First-principles data

Compound; System; Method; Remark; Result
pristine iridium (111) substrate; "Ru atom (in O3Ru; bonded to 3 O, and to Ir of the surface) of the adsorbed product of the step RuO4 → RuO3* + O*, at a coverage of 0.98/nm²"; PBEsol ΔSCF on r2SCAN+rVV10 geometries; "not checked against measurements; the product may have lower forms; less sure for a transition metal in a compound"; XPS chemical shift of Ru 3d5/2 vs. Ru bonded to 4 O in RuO4(g) (adsorbate-free surface work function added) -7.47 eV
clean Cu2O(111) slab; Ru atom (bonded to 10 C) of intact adsorbed Ru(EtCp)2, at a coverage of 0.81/nm²; r2SCAN ΔSCF on r2SCAN+rVV10 geometries; "not checked against measurements; another termination may be more stable; the surface is metastable, as it has a lower form; less sure, as electrons probably drifted into a level that the hole pulls down; less sure for a transition metal in a compound"; "core-level Ru 3d5/2 binding-energy shift (relative to Ru bonded to 10 C in gaseous Ru(EtCp)2) 0.12 eV; final-state (screening) part of the Ru 3d5/2 shift (relative to Ru bonded to 10 C in gaseous Ru(EtCp)2) -1.34 eV"
amorphous SiO2 with 4.1 OH per nm²; "Ru atom (bonded to 3 O of the surface) of the adsorbed product of the step O-H* + O-Ru(EtCp)* → (O)2Ru* + EtCpH (earlier: Ru(EtCp)(dmpd) binds at O-H and loses dmpd as Hdmpd; dmpd = 2,4-dimethylpentadienyl), coverage 0.69 per nm²"; r2SCAN ΔSCF on r2SCAN+rVV10 geometries; "not checked against measurements; one small patch, and a learned potential made the glass; the surface is metastable, as it has a lower form; the product may have lower forms; less sure, as electrons probably drifted into a level that the hole pulls down; about the mean of a spin-split line; functionals disagree widely; less sure for a transition metal in a compound"; "core-level Ru 3d5/2 binding-energy shift (relative to Ru bonded to 10 C in gaseous Ru(EtCp)(dmpd)) 3.14 eV; final-state (screening) part of the Ru 3d5/2 shift (relative to Ru bonded to 10 C in gaseous Ru(EtCp)(dmpd)) 0.68 eV"
clean RuAl(110) slab; "surface Ru atom (bonded to 6 Al and 4 Ru, and to 2 C of the adsorbate; 0.2 Å above the adsorbate-free surface's top heavy atom) beside intact adsorbed NiCp2, at a coverage of 1.00/nm²"; PBEsol ΔSCF on r2SCAN+rVV10 geometries; "its lab check passed, but had no case like this; partly dissociated, with a bond stretched by over 18%"; Ru 3d5/2 chemical shift referenced to the substrate's own Ru 3d5/2 line 0.31 eV